monoclinic Na$_2$Pb$_3$Te$_4$ (space group C2/m, no. 12) by r²SCAN+rVV10 shifted to the HSE06 gap -> calculated optical absorption onset relative to E$_g$ 0.26 eV, absorption threshold for vertical transitions at α = 10 μm⁻¹ 2.38 eV, direct-transition absorption coefficient α(589 nm) 3.2 per μm, maximum theoretical PV efficiency for a 0.5-micrometer-thick absorber (direct absorption only) 20.2 %
orthorhombic ordered Cs$_{0.5}$Na$_{0.5}$C (space group Pbcm, no. 57) by r2SCAN meta-GGA -> 5p-projected electron count per Cs site in the occupied bands 5.9, cesium 5p band centre (filled states only, valence band top at zero) -7.90 eV, 2p-projected electron count per C site in the occupied bands 3.3, carbon 2p band centre (filled states only, valence band top at zero) -1.23 eV